First-principles data

ZrCuSi (P4/nmm), pair: Cu Si
functional: PET-MAD scaled to r2SCAN, in a cluster expansion on structures that the potential relaxed and DFT didn't
proportion of anti-site defects at 1000 K (MLIP-based CE, DFT-scaled): 0.0 %
ordering energy from an MLIP-based cluster expansion, scaled to DFT: 276 meV per atom